DFT results

tetragonal intermetallic BaNiSn3(1 0 3) (space group I4mm), without spin polarization / r2SCAN / surface energy γ: 0.71 J/m2